Calculations on the electron-attachment-induced cleavage of vapor-phase ZnCl(NC4H8) into neutral Zn(NC4H8) and the atomic chlorine anion (ligand: pyrrolidino) with B2GP-PLYP-D3(BJ)//ωB97X-D3(BJ) (remark: not checked against measurements) yield a thermochemical threshold energy at 0 K of 1.01 eV. With CCSD(T)//ωB97X-D3(BJ), we obtain for the gas-phase dissociative ionization e⁻ + AlMe(NH3) → Al(NH3) + CH3⁺ + 2 e⁻ (remark: not checked against measurements; a structure keeps a stray imaginary mode) a thermochemical threshold energy at 0 K of 12.78 eV.